a-InGaZnO4 model prepared by cooling at 270 K/ps, In atom (with a share of the trapped electrons; neighbours O at 2.13 and 2.27 Å; H at 2.34 Å; nearest metal Zn at 2.58 Å; 2.34 Å from the defect) at an O vacancy holding one H (charge -1; as H on metal; the missing O was bonded to 2 In and 2 Zn; nearest metals Zn at 1.7 Å, Zn at 1.9 Å, In at 2.7 Å, In at 2.7 Å and Ga at 3.2 Å)
functional: r²SCAN
remark: a learned potential made the glass; metals trap two of the electrons, and in HSE06 such forms are almost never as stable as charge +1; includes a lasting rearrangement of the glass
excess s-electron population in the atomic sphere over that of the same atom in the absence of the defect: 0.35

amorphous In-Ga-Zn oxide (In:Ga:Zn = 5:1:3), Zn atom (with a share of the trapped electrons; neighbours O at 1.88, 1.92, 1.98 and 2.06 Å; nearest metal In at 2.99 Å; 2.23 Å from the defect) at an O vacancy (charge 0; the missing O was bonded to 3 In and 1 Zn; nearest metals In at 1.7 Å, In at 1.9 Å, Zn at 2.2 Å, In at 2.7 Å and In at 3.5 Å)
functional: r²SCAN
remark: a learned potential made the glass
excess s-electron population in the atomic sphere over that of the same atom in the absence of the defect: 0.06

amorphous mixed oxide of indium, gallium and zinc in the atomic proportions 1:2:1, Ga atom (with a share of the trapped electrons; neighbours O at 1.86, 1.87 and 1.87 Å; nearest metal Ga at 2.58 Å; 1.6 Å from the defect) at an O vacancy (charge 0; the missing O was bonded to 2 Ga and 1 Zn; nearest metals Ga at 1.5 Å, Ga at 1.6 Å, Zn at 2.1 Å, Zn at 3.4 Å and Ga at 3.5 Å)
functional: r²SCAN
remark: a learned potential made the glass
excess s-electron population in the atomic sphere over that of the same atom in the absence of the defect: 0.05

amorphous mixed oxide of indium, gallium and zinc in the atomic proportions 2:1:2, In atom (with a share of the trapped electrons; neighbours O at 2.16, 2.24, 2.24, 2.29 and 2.43 Å; nearest metal Zn at 2.66 Å; 2.57 Å from the defect) at interstitial H (charge -1; as a hydroxyl; nearest metals Zn at 2.5 Å, In at 2.6 Å, Ga at 2.6 Å, Zn at 2.6 Å and Zn at 2.7 Å)
functional: r²SCAN
remark: a learned potential made the glass; it may ionize in a larger cell; metals trap two of the electrons, and in HSE06 such forms are almost never as stable as charge +1
excess s-electron population in the atomic sphere over that of the same atom in the absence of the defect: 0.15

amorphous mixed oxide of indium, gallium and zinc in the atomic proportions 2:1:1, In atom (with a share of the trapped electrons; neighbours O at 2.03, 2.10 and 2.16 Å; nearest metal Zn at 2.67 Å; 1.83 Å from the defect) at an O vacancy (charge 0; the missing O was bonded to 3 In and 1 Zn; nearest metals Zn at 1.7 Å, In at 1.8 Å, In at 2.2 Å, In at 2.6 Å and Zn at 3.5 Å)
functional: r²SCAN
remark: a learned potential made the glass
excess s-electron population in the atomic sphere over that of the same atom in the absence of the defect: 0.10

amorphous mixed oxide of indium, gallium and zinc in the atomic proportions 4:2:3, Zn atom (with a share of the trapped electrons; neighbours O at 1.94, 2.07 and 2.08 Å; nearest metal In at 2.78 Å; 2.22 Å from the defect) at an O vacancy holding one H (charge -1; as H on metal; the missing O was bonded to 2 In and 2 Zn; nearest metals In at 2.1 Å, Zn at 2.2 Å, Zn at 2.3 Å, In at 2.4 Å and In at 2.8 Å)
functional: r²SCAN
remark: a learned potential made the glass; it may ionize in a larger cell; metals trap two of the electrons, and in HSE06 such forms are almost never as stable as charge +1
excess s-electron population in the atomic sphere over that of the same atom in the absence of the defect: 0.06

amorphous mixed oxide of indium, gallium and zinc in the atomic proportions 3:1:2, Ga atom (with a share of the trapped electrons; neighbours O at 1.86, 1.88 and 1.97 Å; nearest metal In at 2.61 Å; 4.73 Å from the defect) at interstitial H (charge -1; as a hydroxyl; nearest metals In at 2.3 Å, In at 2.4 Å, In at 2.4 Å, In at 2.8 Å and In at 2.9 Å)
functional: r²SCAN
remark: a learned potential made the glass; it may ionize in a larger cell; metals trap two of the electrons, and in HSE06 such forms are almost never as stable as charge +1
excess s-electron population in the atomic sphere over that of the same atom in the absence of the defect: 0.09

a-GaZnO (Ga:Zn = 1:1), Ga atom (with a share of the trapped electrons; neighbours O at 1.88, 1.91 and 2.00 Å; nearest metal Zn at 2.38 Å; 1.34 Å from the defect) at an O vacancy holding one H (charge -1; as H on metal; the missing O was bonded to 2 Ga and 2 Zn; nearest metals Ga at 1.3 Å, Zn at 1.8 Å, Zn at 2.1 Å, Zn at 3.2 Å and Zn at 3.4 Å)
functional: r²SCAN
remark: a learned potential made the glass; metals trap two of the electrons, and in HSE06 such forms are almost never as stable as charge +1
excess s-electron population in the atomic sphere over that of the same atom in the absence of the defect: 0.14